Task: estimate the r2SCAN result for Bi1 Mn1 Pd1 in F4̄3m.
Answer: average volume per atom 22 Å³ per atom

Q: What does r2SCANh give for Ba2 Ca1 O6 Po1 in P1?
A: The average volume per atom is 16 Å³ per atom.

Task: estimate the r2SCAN result for Ti2Rh2In in P4/mbm.
Answer: average volume per atom 16 Å³ per atom

Q: What does r2SCAN give for B1 C3 N3 Na2 in P6̄2m?
A: The average volume per atom is 14 Å³ per atom.